PET-MAD-S 1.6 (machine-learned potential) gives VB3 [R-3m, no. 166] (remark: without LO-TO splitting) a highest-frequency Γ mode without LO–TO splitting of 993 cm-1.
DFT-r2SCAN gives Rb4H2ClBr [P2/m, no. 10] (under 6 GPa pressure) (remark: without LO-TO splitting) a highest-frequency Γ mode without LO–TO splitting of 849 cm-1.
PET-OMat-S (machine-learned potential) gives Pd2Cd5Ag [Cmmm, no. 65] (remark: doubtful: it relaxed to a cell whose proportions differ from the given one's by over 8%; without LO-TO splitting) a highest-frequency Γ mode without LO–TO splitting of 162 cm-1.
DFT-PBEsol gives potassium phosphide [P63/mmc, no. 194] (+1.2% biaxial strain parallel to (0001)) (remark: without LO-TO splitting) a highest-frequency Γ mode without LO–TO splitting of 174 cm-1.
DFT-PBEsol gives GeSi2 [I-4m2, no. 119] (-1% biaxial strain parallel to (001)) (remark: without LO-TO splitting) a highest-frequency Γ mode without LO–TO splitting of 484 cm-1.
DFT-PBEsol gives ordered Al0.5In0.5P0.25As0.25Sb0.5 [Cm, no. 8] (-0.5% [100] uniaxial strain) (remark: without LO-TO splitting) a highest-frequency Γ mode without LO–TO splitting of 350 cm-1.
DFT-HSE06 gives ordered Mg0.25Cd0.5Zn0.25O [R3m, no. 160] (+1.8% [0001]/[11-20] shear strain) (remark: without LO-TO splitting) a highest-frequency Γ mode without LO–TO splitting of 615 cm-1.
DFT-PBEsol predicts that HgCd3O4 [Pmmm] (remark: without LO-TO splitting) has a highest-frequency Γ mode without LO–TO splitting of 381 cm-1.
DFT-PBEsol gives TiCo2Ga [Fm-3m] (+4.5% biaxial strain in the (001) plane) (remark: without LO-TO splitting) a highest-frequency Γ mode without LO–TO splitting of 295 cm-1.
DFT-r2SCAN predicts that Sr2MnO3 [Immm, no. 71] (-1% [010] uniaxial strain) (remark: without LO-TO splitting) has a highest-frequency Γ mode without LO–TO splitting of 568 cm-1.
DFT-PBEsol gives RbKAuBi [P21/m] (remark: without LO-TO splitting) a highest-frequency Γ mode without LO–TO splitting of 153 cm-1.
DFT-PBEsol predicts that La2TiTe [R-3m] (on the lattice of La2IrTe) (remark: without LO-TO splitting) has a highest-frequency Γ mode without LO–TO splitting of 162 cm-1.
DFT-HSE06 gives In2AlBAs4 [Amm2, no. 38] (constrained to the In2AlBP4 lattice) (remark: without LO-TO splitting) a highest-frequency Γ mode without LO–TO splitting of 628 cm-1.
DFT-PBEsol gives Cd2ZnSeTe2 [C222, no. 21] (remark: without LO-TO splitting) a highest-frequency Γ mode without LO–TO splitting of 195 cm-1.
DFT-r2SCAN predicts that ordered MgS0.6Se0.4 [Cm, no. 8] (+2.4% biaxial strain parallel to (001)) (remark: without LO-TO splitting) has a highest-frequency Γ mode without LO–TO splitting of 353 cm-1.
DFT-r2SCAN predicts that ordered Ba0.5Sr0.5FBr [P4mm, no. 99] (remark: without LO-TO splitting) has a highest-frequency Γ mode without LO–TO splitting of 278 cm-1.